Calculated properties

formula, symmetry, system, theory, remark, result
trigonal SnV2O6(11-20) slab, P-31m, slab thickness = 7.3 Å, DFT (PBEsol), -, electron affinity (EA) 5.43 eV
orthorhombic PdYMg2(001) slab, Cmcm, slab thickness = 8.2 Å, hybrid DFT (HSE06), -, calculated energy band gap 0.00 eV
HfGe2SiO8, Pm, "neutral Ge vacancy (site 1 of 2), 48-atom cell, from the pure elements", N12, doubtful: it includes the strain energy of another functional's geometry, ΔEf 11.54 eV
trigonal MnNaRb2H6, P-3m1, -, revTPSS, -, electron band mass 1.91 m_0
monoclinic Pt4Ca3Si2(010) slab, C2/m, slab thickness = 8.5 Å, hybrid DFT (HSE06), doubtful: it includes the strain energy of another functional's geometry, specific surface energy 1.10 J/m2
trigonal Sn3S5Se, P31m, "atomically thin sheet, 2-layer", HISS, doubtful, electron affinity (EA) 4.89 eV
trigonal KCs2I3(11-20) slab, P-3m1, slab thickness = 10.5 Å, hybrid DFT (HSE06), -, electron affinity (EA) 1.47 eV
W2S2SeTe, P3m1, -, r2SCAN+rVV10, -, cell parameter a 3.284 Å; unit-cell edge length c 26.25 Å
LiCl, P63/mmc, "(10-10) surface, 12.3 Å film", DFT (r2SCAN), -, ionisation energy 7.90 eV
tetragonal GaAg2BO4, I-4, "Ni-for-Ag substitution (NiAg) (site 2 of 2), 12.5% Ni-doped", PBEsol+DMFT, -, highest long-lived on-site d-electron moment in the paramagnetic (PM) phase 0.982 μ_B; maximum equal-time d-shell moment 1.023 μ_B
tetragonal Rh2LaP2(100) slab, P4/nmm, slab thickness = 12.5 Å, hybrid DFT (HSE06), -, electron work function 3.93 eV
tetragonal Zn4Cu3Ag, P4/mmm, "Au-for-Cu substitution (AuCu) (site 3 of 3), 1 of 12 replaced", hybrid DFT (HSE06), doubtful: it includes the strain energy of another functional's geometry, energy of substitution -0.27 eV